Within transition-state theory on r2SCAN+rVV10, the reaction Si-Si + HBr → Si-Br + H-Si of one molecule with one Si-Si bond in Si₄₀O₇₀ model of amorphous SiOₓ with x = 1.75 (representative site, bond length 2.35 Å, first shell of attacked Si: 3 O + 1 Si, first shell of leaving Si: 3 O + 1 Si at 106°, 109°, 117° to the bond) (remark: not checked against measurements; the glass is a bond-switching model; other bonds change too; no tunnelling or back reaction) is found to have a common logarithm of the preexponential factor A in s⁻¹ (T = 900 °C, zero-point contribution included) of 12.1.
The reaction Ge-Se + NH3 → Ge-NH2 + H-Se of one molecule with one Ge-Se bond in a-GeSe₂ (attack on the Ge of an GeSe4 unit at one 2.4 Å bond chosen for a low saddle point, leaving Se shared by 2 Ge with a bridging angle of 79°) was studied in transition-state theory on r2SCAN+rVV10 (remark: not checked against measurements; a learned potential made the glass; a higher saddle may lie on the way; no tunnelling or back reaction), where its common logarithm of the preexponential factor A in s⁻¹ (T = 25 °C, zero-point contribution included) equals 15.2, its log₁₀ k (k in s⁻¹, from the reactant complex, 400 °C) equals 8.0, its log10 of the reaction rate per bond in s⁻¹ at 400 °C, in equilibrium with the gas at 1 bar equals 4.0, its common logarithm of the preexponential factor A in s⁻¹ (T = 400 °C, zero-point contribution included) equals 13.9, its log₁₀ k (k in s⁻¹, from the reactant complex, 900 °C) equals 10.2 and its log10 of the reaction rate per bond in s⁻¹ at 900 °C, in equilibrium with the gas at 1 bar equals 5.0.
The reaction Si-O + CH3OH → Si-OCH3 + H-O of one molecule with one Si-O bond in amorphous silicon oxycarbide with 9% C and no H (modelled as Si42C10O64) (at one 1.68 Å bond picked for a low product, with the attacked Si bonded to 3 O and 1 C, and the leaving O to 2 Si at an angle of 125° to the bond) was studied in transition-state theory on r2SCAN+rVV10 (remark: not checked against measurements; the glass is a bond-switching model; no tunnelling or back reaction), where its common logarithm of the preexponential factor A in s⁻¹ (T = 900 °C, zero-point contribution included) equals 12.5.
The reaction Si-CH3 + H2S → Si-SH + CH4 of one molecule with one Si-CH3 bond in porous organosilica glass (SiCOH) with Me/Si = 2/3 (simulation cell: Si₂₇C₁₈O₄₅H₅₄) (scissile bond of 1.84 Å chosen to give a low-energy product, attacked Si center bearing 3 O and 1 C, departing C bearing 3 H and 1 Si, angled 109°, 111° and 113° from that bond) was studied in transition-state theory on r2SCAN+rVV10 (remark: not checked against measurements; the glass is a bond-switching model; no tunnelling or back reaction), where its common logarithm of the preexponential factor A in s⁻¹ (T = 25 °C, zero-point contribution included) equals 12.9, its log₁₀ k (k in s⁻¹, from the reactant complex, 400 °C) equals -9.2, its log10 of the reaction rate per bond in s⁻¹ at 400 °C, in equilibrium with the gas at 1 bar equals -13.7, its common logarithm of the preexponential factor A in s⁻¹ (T = 400 °C, zero-point contribution included) equals 12.4, its log₁₀ k (k in s⁻¹, from the reactant complex, 900 °C) equals -0.1 and its log10 of the reaction rate per bond in s⁻¹ at 900 °C, in equilibrium with the gas at 1 bar equals -5.3.
Within transition-state theory on r2SCAN+rVV10, the reaction Ge-Ge + H2 → Ge-H + H-Ge of one molecule with one Ge-Ge bond in a-GeSe (breaking one 2.7 Å bond picked to give a low-energy transition state, where the target Ge bonds to 3 Se and 1 Ge and the outgoing Ge to 2 Se and 2 Ge, making angles of 101°, 113° and 127° with the bond being broken) (remark: not checked against measurements; a learned potential made the glass; other bonds change too; no tunnelling or back reaction) is found to have a common logarithm of the preexponential factor A in s⁻¹ (T = 25 °C, zero-point contribution included) of 13.6, a log₁₀ k (k in s⁻¹, from the reactant complex, 400 °C) of 10.4, a log10 of the reaction rate per bond in s⁻¹ at 400 °C, in equilibrium with the gas at 1 bar of 1.0, a common logarithm of the preexponential factor A in s⁻¹ (T = 400 °C, zero-point contribution included) of 13.5, a log₁₀ k (k in s⁻¹, from the reactant complex, 900 °C) of 11.7 and a log10 of the reaction rate per bond in s⁻¹ at 900 °C, in equilibrium with the gas at 1 bar of 4.0.
Within transition-state theory on r2SCAN+rVV10, the reaction Si-N + HCl → Si-Cl + H-N of one molecule with one Si-N bond in silicon-rich hydrogenated amorphous silicon nitride (SiN:H) with 13% H (modelled as Si52N56H16) (at one 1.71 Å bond picked as typical, with the attacked Si bonded to 4 N, and the leaving N to 3 Si at angles of 105° and 117° to the bond) (remark: not checked against measurements; the glass is a bond-switching model; the attacked bond doesn't fully break; no tunnelling or back reaction) is found to have a common logarithm of the preexponential factor A in s⁻¹ (T = 900 °C, zero-point contribution included) of 12.5.